Simulation summary

Task: estimate the DFT-r2SCAN result for the complex formed by interstitial H and Al replacing Hf in baddeleyite-type hafnium(IV) oxide (charge 0, C1 symmetry).
Answer: hydrogen–oxygen bond distance in the defect center 0.972 Å, H···O distance from the defect H atom to the nearest acceptor it points toward 2.061 Å, average distance between the defect Al atom and 3 neighboring O atoms 1.898 Å and net μ_spin 0 Bohr magnetons

Task: estimate the optB88-vdW//r2SCAN+rVV10 result for the reaction OH* + APTES → C9H22NO3Si* + H2O (APTES = (3-aminopropyl)triethoxysilane) on SiOCH, modeled as methylated amorphous SiO₂ with 2.8 Si-CH₃ and 1.4 OH per nm² (1.45 nm² cell) (remark: not checked against measurements; one patch of a glass that a learned potential made; the slab may have a lower form).
Answer: reaction energy to the adsorbed products, relative to the separated reactants -0.79 eV, ΔE_r for non-interacting reactants going to non-interacting products -0.37 eV and product desorption energy 0.42 eV

Task: estimate the rev-vdW-DF2 result for the reaction CH3OH* → CH3* + OH* on Si-terminated NiSi2(111) (remark: not checked against measurements).
Answer: ΔE_rxn (species adsorbed separately) -2.08 eV

Task: estimate the r2SCAN+rVV10 on r2SCAN geometries result for the Cu interstitial defect in hydrogenated amorphous silicon nitride with excess Si (SiN:H, 13 at.% H) (charge 0, mean over cells) (remark: not checked against measurements; the glass is a bond-switching model; the guest binds to a flaw of the glass in some cells).
Answer: migration barrier over 10 Å from the lowest-energy site 1.39 eV